First-principles data

Sc4InN3 in P63/mmc
functional: r²SCAN
surface energy γ of the lowest-energy face in its most stable termination: 1.04 J/m2
work function ϕ of the energetically favoured termination of the easiest-to-form crystal face: 4.36 eV

Y2Zr3Si4 in P21/c
functional: r²SCAN+rVV10
surface energy γ of the lowest-energy face in its most stable termination: 1.54 J/m2
work function ϕ of the energetically favoured termination of the easiest-to-form crystal face: 3.27 eV

HfZn4 in Imma
functional: r²SCAN
surface energy γ of the lowest-energy face in its most stable termination: 1.07 J/m2
work function ϕ of the energetically favoured termination of the easiest-to-form crystal face: 4.26 eV

Sc5O2 in C2/m
functional: r²SCAN
surface energy γ of the lowest-energy face in its most stable termination: 1.21 J/m2
work function ϕ of the energetically favoured termination of the easiest-to-form crystal face: 3.14 eV